1. cubic GaAs, W_i, charge +2, spin 1, about C3v symmetry, nucleus: As with 4 Ga at 2.46 to 2.55 Å and 1 W at 2.85 Å, 2.85 Å from the atom with the most spin, mean of 3 alike: PBEsol on HSE06 geometries (remark: the isotropic part lacks core polarization; in a test radical the isotropic part was over 25% off the all-electron value) A_iso(⁷⁵As) -2.37 MHz, ⁷⁵As anisotropic hyperfine constant b (A∥ = a + 2b) 6.13 MHz